Formula & Space group & Functional & Remark & Result \\
\hline
BeFH & I2$_1$2$_1$2$_1$ & optPBE-vdW & - & max. Γ phonon freq. (computed cell) 2018 cm^-1; enthalpy of mixing ΔH$_{mix}$ from the I-42d end members BeH$_2$ and BeF$_2$ 42.21 meV/atom \\
AuCu2Zn & Pmmm & MN15-L & doubtful: the average over energy may be far from the value at the Fermi level itself, and can even change the other way & DOS within ~0.2 eV of E$_F$ 0.277 states/eV per atom \\